Calculated properties

tetragonal NaAgGa₂Te₄ (#82), under biaxial strain of -2.25% in the (001) plane, other dimensions fixed by HSE06 -> mean distance to the closest neighbouring atom 2.669 angstrom, shortest Te–neighbor distance in the first coordination shell 2.601 angstrom, maximum first-shell bond length around tellurium 2.927 angstrom
half-Heusler TiPtGe by r2SCAN -> calculated smallest valence-to-conduction band gap at the same k-point 1.980 eV
monoclinic CoZnSi (#11) by AM05 -> volume per atom 13.3 Å3/atom
CaBi2S3O (Cm) by SevenNet-0 (machine-learned potential) -> volume per atom 25.6 Å3/atom
trigonal LiInSb (#164) by PBEsol (remark: without LO-TO splitting) -> highest-frequency Γ mode without LO–TO splitting 305 1/cm
Cd2Si2P3Sb (C2) by r2SCAN (remark: without LO-TO splitting) -> highest-frequency Γ mode without LO–TO splitting 465 1/cm
A15 V3Ga (Pm-3n), on the lattice of V3Al by AM05 (remark: doubtful) -> net spin moment 0.11 Bohr magnetons per atom
B2Al2NP3 (C2) by PBEsol -> volume per atom 13.2 Å3/atom